With r2SCAN on HSE06 geometries, we obtain for S on O's site next to Sn on Hf's site in monoclinic HfO2 (P21/c) (charge +1, spin 1/2, on the O site with 3 Hf at a mean 2.08 Å, about C1 symmetry) (remark: this charge is never the stable one) a net unpaired spin on all hafnium atoms combined of 0.02 electrons, a net unpaired spin on all oxygen atoms combined of 0.51 electrons, a net unpaired spin on all sulfur atoms combined of 0.47 electrons and a net unpaired spin on all tin atoms combined of 0.00 electrons.
Calculations on the complex formed by La incorporated on the Zr sublattice and La incorporated on the Zr sublattice in ordered Hf$_{0.5}$Zr$_{0.5}$O$_2$ (Pc, #7) (polar o-phase, (001) planes stacked Hf/Zr/Hf/Zr, q = -1, spin state S = 1/2, local symmetry ~C1) with hybrid DFT (HSE06) (remark: this charge is never the stable one) yield a net unpaired spin on all hafnium atoms combined of -0.01 electrons, a net unpaired spin on all lanthanum atoms combined of 0.03 electrons, a net unpaired spin on all oxygen atoms combined of 0.99 electrons and a net unpaired spin on all zirconium atoms combined of -0.02 electrons.